First-principles data

Formula	Case	Method	Remark	Result
one added water molecule (whole or as two hydroxyls) in amorphous In-Ga oxide (In:Ga = 2:1)	at a site beside a void where it rests at charge 0 as two hydroxyls, with O bonded to Ga at 1.86 Å, In at 2.16 Å, and O bonded to Ga at 1.87 Å, In at 2.17 Å, Fermi level at the conduction band minimum, against water vapour	HISS	a learned potential made the glass; not checked against measurements, and a related check on crystals missed; without dispersion; one site in one model	energy required to form the defect in charge state 0 -0.93 eV
N on O's site in amorphous InGaZnO4 of low density (5.53 g/cm³)	at an O site originally bonded to Ga at 1.88 Å, Zn at 1.96 Å, Zn at 2.03 Å, Zn at 2.12 Å, Fermi level at the conduction band minimum, against ½N2 and ½O2	r2SCAN meta-GGA	a learned potential made the glass; not checked against measurements, and a related check on crystals missed; one site in one model; includes a lasting rearrangement of the glass	energy required to form the defect in charge state +1 4.75 eV
one added water molecule (whole or as two hydroxyls) in amorphous In-Ga oxide (In:Ga = 1:5)	at a site beside a void where it rests at charge 0 as two hydroxyls, with O bonded to Ga at 1.92 Å, Ga at 2.02 Å, and O bonded to In at 2.18 Å, In at 2.21 Å, Fermi level at the conduction band minimum, against water vapour	DD-PBE0	a learned potential made the glass; not checked against measurements, and a related check on crystals missed; without dispersion; one site in one model	energy required to form the defect in charge state 0 -1.21 eV
CH2CN adsorbed on the Cu(111) surface	-	r2SCAN+rVV10//rev-vdW-DF2	the same calculation in rev-vdW-DF2 missed its lab check	formation energy referenced to gas-phase CH4, NH3 and H2 3.86 eV
CHCHC(CHC)CHC adsorbed on the Ni(111) surface	-	rev-vdW-DF2	this method missed its lab check	formation energy with CH4(g) and H2(g) as reference states 8.04 eV
surface-bound MoH2 on silicon-terminated Mo3Si(110)	-	rev-vdW-DF2	this method missed its lab check	ΔEf vs. Mo(s) and H2(g) 0.55 eV
cyclo[C(CCH)CCHCHCHCH] adsorbed on Mo(110) precovered with 10.7 O per nm²	in-plane cell area 1.12 nm²	RPBE//rev-vdW-DF2	the same calculation in rev-vdW-DF2 missed its lab check on clean surfaces; the layer rearranges into a higher form than its reference, and a lower one may exist; the layer has a lower arrangement that the search missed	formation energy with CH4(g) and H2(g) as reference states 10.57 eV; adsorption energy difference from the bare surface (positive if weaker) 1.53 eV
surface-bound CH3CH2CH2C on aluminum-terminated Al3Ti(110)	-	optB88-vdW//rev-vdW-DF2	the same calculation in rev-vdW-DF2 missed its lab check	formation energy with CH4(g) and H2(g) as reference states 2.91 eV
Mo(cyclo[CCHCHCHCH])Cp adsorbed on Mo/N-terminated β-Mo2N(001)	-	r2SCAN+rVV10//rev-vdW-DF2	the same calculation in rev-vdW-DF2 missed its lab check	reaction energy of formation from solid molybdenum, gaseous CH4 and gaseous H2 9.96 eV
CH2C(C)CH on Ru(0001) with 3.9 preadsorbed CN per nm²	in-plane cell area 1.02 nm²	r2SCAN+rVV10//rev-vdW-DF2	the same calculation in rev-vdW-DF2 missed its lab check on clean surfaces	formation energy with CH4(g) and H2(g) as reference states 4.98 eV; adsorption energy difference from the bare surface (positive if weaker) 0.68 eV
CHC on Rh(111) with 4.0 preadsorbed CO per nm²	in-plane cell area 1.01 nm²	r2SCAN+rVV10//rev-vdW-DF2	the same calculation in rev-vdW-DF2 missed its lab check on clean surfaces; the slab's lower magnetic state isn't used	formation energy with CH4(g) and H2(g) as reference states 2.66 eV; adsorption energy difference from the bare surface (positive if weaker) 0.09 eV
near-interfacial C_i defect in the SiO2-on-4H-SiC(11-20) structure	0.9 Å into the amorphous SiO2 from interface 1, bonded to 1 C + 2 Si at charge +2, bonded to 1 C + 2 Si at charge -2, Fermi level at the VBM of 4H-SiC, against graphite	HSE06 hybrid DFT	one site in one model; includes a wider rearrangement of the stack; the defect moves or rebonds away from this site; not checked against measurements	formation energy of the -1 charge state 6.62 eV